Computed values

## As2Se3 [C2/m], -3% uniaxial strain along [100]
rVV10 results
remark: without LO-TO splitting
highest Γ-point phonon frequency: 225 cm⁻¹

## In6TeS5 [Cm]
HSE06+D3(BJ) results
bulk modulus K: 32 GPa

## Cs2VI3F [Immm], +2% [010] uniaxial strain
r2SCAN results
calculated E_g: 1.0 eV

## YLuH4S4Cl2 [Pm]
LDA results
remark: doubtful: it includes the strain energy of another functional's geometry
E_form: -1.3 eV per atom